PtAu5 (space group Cmmm), -3.6% biaxial strain in the (100) plane, other dimensions held
functional: r2SCAN+SOC
density of electronic states g(E) within roughly 0.2 eV on either side of the Fermi level: 0.283 states/eV per atom
E<sub>strain</sub>: 58.96 meV per atom
avg. in-plane stress (+ = tension): -17.34 GPa